Computed values

Pd diffusion in bulk fcc Au
functional: DFT (r2SCAN)
remark: this method missed its lab check
total activation energy for diffusion: 1.38 eV

Si2H6 adsorbed on Ru(0001) precovered with 11.8 O per nm², 1.02 nm² cell
functional: rev-vdW-DF2
remark: it may split as it lands
shortest H–Ru bond length between adsorbate and surface: 1.77 Å
maximum Si–H bond distance in the adsorbate: 1.58 Å
r(Si–Si) within the adsorbate: 2.35 Å

amorphous WO3 with 4.1 OH per nm² (a model of tungsten's native oxide), reaction Ru(tmm)(CO)3 → Ru(tmm)(CO)2* + CO (Ru(tmm)(CO)3 = tricarbonyl(trimethylenemethane)ruthenium) at a full inhibitor layer of trimethoxy(propyl)silane (bound by Si(nPr)(OMe)3 + H* → SiC5H13O2* + CH4O; 2.0 per nm²), 1.46 nm² cell
functional: rev-vdW-DF2//r2SCAN+rVV10
remark: not checked against measurements; an unconfirmed saddle; one patch of a glass that a learned potential made
ETS relative to the separated reactants: 1.79 eV
ETS − EIS, with the adsorbed state as initial state (IS): 2.28 eV
ΔETS = ETS(with inhibitor) − ETS(without inhibitor), best site on each surface: 0.73 eV

oxidative attack of H2O2 on the Si–Ge bond of the SiH2(GeH3)–GeH3 cluster model of SiGe in water, 3 further explicit waters, etchant at 1 mol/L, multistep oxidation
functional: LC-ωPBE-D3(BJ)/SMD//B3LYP-D4
remark: this method missed its lab check; the change with temperature is unreliable; ωB97M-V's barriers for Ge and SiGe are far above those from measured etch rates
log10 of the pseudo-first-order Eyring rate constant per bond in s⁻¹ at 80 °C and 1 mol/L etchant: -10.2

an isolated pair of neutral Ar and Os atoms, lowest electronic state found, spin-unrestricted
functional: scalar-relativistic PBE0
remark: unlike r2SCAN's
net unpaired electron count at an internuclear distance of 2 Å: 2

amorphous Al2O3 with 7.2 OH/nm², reaction OH* + APTES → C9H22NO3Si* + H2O (APTES = (3-aminopropyl)triethoxysilane), 1.11 nm² cell, gas at 10 Pa
functional: transition-state theory on HSE06-D3(BJ)//r2SCAN+rVV10
remark: r2SCAN+rVV10 missed its lab check on sticking probabilities; a lower path may exist; crowded by its periodic images; one patch of a glass that a learned potential made; the slab has a lower form; with estimated vibrations
base-10 logarithm of the unimolecular rate constant from the adsorbed state in s⁻¹ at 250 °C: -2.6

tungsten carbide (WC) (P-6m2), vacancy-mediated nickel diffusion, on C's site, paired with a vacancy of C, rich limits set by the pure elements or spontaneous vacancies, ignoring other compounds
functional: DFT (r2SCAN)
remark: this method missed its lab check; diffusion in real samples may be far faster
activation energy for diffusion including vacancy formation in the tungsten-rich limit: 4.62 eV
activation energy for diffusion including vacancy formation in the carbon-rich limit: 5.08 eV

tetragonal P42/nmc HfO2 with B substituting 6.25% of the cation sites and charge-compensating vacancies on 1.56% of the O sites, stress-free, one quasi-random Hf30B2O63 cell
functional: hybrid DFT (HSE06)
remark: the same calculation in r2SCAN+rVV10 missed its lab check; the tetragonal cell is distorted, and is tetragonal only on average
εr^S (static, mean): 26.4
smallest eigenvalue of the static εr tensor at zero strain change: 19.8
intermediate principal value of the clamped static dielectric tensor: 26.8
maximum principal static dielectric constant, strain-clamped: 32.5

wurtzite AlN (P63mc), Mg on Al's site next to O on N's site, charge 0, atom: O with 3 Al at 1.89 to 1.91 Å and 1 Mg at 2.08 Å, part of the defect
functional: HSE06 ΔSCF on r2SCAN geometries
remark: such values missed their lab check
O 1s BE shift referenced to the oxygen-on-nitrogen defect with charge +1: -0.85 eV

alpha-quartz O2Si, hafnium–phosphorus complex (Hf_Si–P_Si), charge +1, atom: Hf with 4 O at 1.90 to 2.00 Å, part of the defect
functional: DFT (r2SCAN)
Hf Bader charge q (ground state): 2.60 e

the gas-phase dissociation GeCl(NH2)⁻ → Ge(NH2) + Cl⁻
functional: ωB97M-V//ωB97X-D3(BJ)
remark: not checked against measurements
dissociation energy at 0 K: 1.11 eV

amorphous In-Ga-Zn oxide (In:Ga:Zn = 5:1:3), O atom (bonded to 2 In and 1 Ga; 3.26 Å from the defect) at interstitial H (charge +1; as a hydroxyl; nearest metals Zn at 2.4 Å, In at 2.6 Å, Ga at 2.6 Å, In at 2.8 Å and In at 3.1 Å)
functional: LAK on r2SCAN geometries
remark: such values missed their lab check; a learned potential made the glass
¹⁷O C_Q: 4.09 MHz

pristine RuAl(110), surface Ru atom (bonded to 6 Al and 4 Ru, and to O of the adsorbate; level with the adsorbate-free surface's top heavy atom; one of 2 alike) beside reacted RuO4 (split into O2Ru (on Al and Ru) and 2 × O (on Al and Ru)), coverage 1.00 per nm²
functional: r2SCAN ΔSCF on r2SCAN+rVV10 geometries
remark: its lab check passed, but had no case like this; other products may be lower
Ru 3d5/2 binding energy shift relative to the substrate peak: 0.33 eV
Ru 3d5/2 initial-state shift vs. the substrate line: 0.45 eV
final-state (screening) contribution to the Ru 3d5/2 binding energy shift from the substrate line: -0.12 eV

Si(100)-2×1 saturated with one OH and one H per dimer (OH groups aligned on one side of the row), band of the twist of CH2 bonded to C and N (the higher in wavenumber of 2 such; 2 modes per cell) at the reacting site after the step O-H* + Hf(NEtMe)4 → O-Hf(NEtMe)3* + HNEtMe, 1.2 nm² cell
functional: DFT (PBEsol)
remark: not checked against measurements; the product may have lower forms
infrared intensity I⊥ (per cell, field perpendicular to the surface plane): 5.8 km/mol

bare Cu(111), reaction SiH3(NiPr2) → C6H16NSi* + H* (by C-H scission; SiH3(NiPr2) = (diisopropylamino)silane) at a full inhibitor layer of aniline (bound by aniline → C6H6N* + ½ H2; 5.4 per nm²), 1.48 nm² cell, gas at 10 Pa
functional: transition-state theory on rev-vdW-DF2//r2SCAN+rVV10
remark: not checked against measurements; a surface atom is drawn up, over an unknown barrier; from a constrained structure, not a true saddle; the final products' energy is unknown; with estimated vibrations
log10 of the net turnover frequency in s⁻¹ at 150 °C, neglecting competing reactions: -35.0
log10 of the net turnover frequency in s⁻¹ at 250 °C, neglecting competing reactions: -28.6
log10 of the net turnover frequency in s⁻¹ at 350 °C, neglecting competing reactions: -24.1

amorphous InGaZnO4 of low density (5.53 g/cm³), Ga atom (bonded to 4 O; 3.98 Å from the defect) at an O vacancy holding one H (charge +1; as H on metal; the missing O was bonded to 1 In, 1 Ga and 1 Zn; nearest metals Zn at 1.9 Å, In at 2.1 Å, Ga at 2.7 Å, Zn at 3.4 Å and Zn at 3.4 Å)
functional: LAK on r2SCAN geometries
remark: such values missed their lab check; a learned potential made the glass; includes a lasting rearrangement of the glass
⁷¹Ga quadrupole coupling C_Q (eQV_zz/h): 17.5 MHz